Computed values

Compound  Symmetry  System  Theory  Remark  Energy of formation [eV]
CrFe2Al  P4/mmm  neutral Al on the Cr site, 32-atom supercell, elemental reference states  r2SCAN+rVV10  doubtful: the cells may be in different spin or electronic states, so their differences needn't come from the stated change  -1.74